Within r²SCAN+rVV10, the reaction Mo(CO)6 → Mo(CO)5* + CO at a full inhibitor layer of octylphosphonic acid (bound by OctPO3H2 + OH* → PC8H18O3* + H2O; 4.1 per nm²), less one molecule per cell, on amorphous SiO2 with 4.1 OH per nm² (1.45 nm² cell) (remark: an unconfirmed saddle; one patch of a glass that a learned potential made; the reference layer relaxed to a lower form; the slab has a lower form) is found to have a transition-state Bader charge of the reacting O atom of -1.49 e, a transition-state Bader charge of the reacting Mo atom of 1.43 e and a transition-state Bader charge of the reacting C atom of 1.16 e. Within r²SCAN+rVV10, the reaction Hf(NMe2)4 → HfC8H24N4(H)* (in which the surface's O-H bond parts, with what it took from the surface in brackets; Hf(NMe2)4 = tetrakis(dimethylamido)hafnium) at a full inhibitor layer of butyl(dimethylamino)dimethylsilane (bound by SiMe2(nBu)(NMe2) + H* → SiC6H15* + C2H7N; 2.5 per nm²) on OH-terminated amorphous HfO2 (6.7 OH nm⁻²) (A = 1.19 nm² per cell) (remark: one patch of a glass that a learned potential made) is found to have a transition-state Bader charge of the reacting O atom of -1.32 e, a transition-state Bader charge of the reacting H atom of 0.56 e and a transition-state Bader charge of the reacting N atom of -1.20 e.